1. iron cobalt silicide Fe₆CoSi (space group P4/mmm, tetragonal), biaxially strained by +0.5% in the (110) plane: DFT (r2SCAN) density of states within about 0.2 eV of the Fermi level 0.652 states/eV per atom, spin polarisation near the Fermi level -46.82 %, largest spin moment on one atom 2.558 μB
2. Pd₆PTe₂ (space group I4mm, tetragonal): r2SCAN+rVV10+SOC volume 18.0 Å³ per atom